Crystal	Space group	System	Theory	Result
NiCu2Ag2	Cm	-	HSE06 hybrid DFT	density of states within about 0.4 eV of the Fermi level 0.304 states/eV per atom; highest zone-centre vibration of the computed cell 200.1 cm⁻¹; energy of mixing from NiCu4 and NiAg4 in the I4/m structure 61.20 meV/atom
NiSbAs	P21/c	on the lattice of IrSbAs	DFT-LDA	density of states within about 0.4 eV of the Fermi level 0.525 states/eV per atom
Ru4Al3Sn	Im-3m	-	DFT (PBEsol)	density of states within about 0.4 eV of the Fermi level 0.684 states/eV per atom; shear modulus (Hill average) 112.3 GPa; Young's modulus (Hill average) 287.7 GPa; highest zone-centre vibration of the computed cell 326.9 cm⁻¹; energy of mixing from RuAl and RuSn in the Pm-3m structure 6.511 meV/atom; Poisson's ratio (Hill average) 0.281
SrAlO3	Pm-3m	-	BEEF-vdW	density of states within about 0.4 eV of the Fermi level 0.766 states/eV per atom; highest zone-centre vibration of the computed cell 682.1 cm⁻¹